DFT-r2SCAN run on B solute at the Rh Σ5(310)[001] STGB (fcc), interstitial segregant, 1.09 atoms/nm² of boundary finished: shortest boron-rhodium distance = 2.07 Å, Bader charge of the B solute = 0.21 e, GB expansion along the plane normal, referenced to the clean GB = 0.05 Å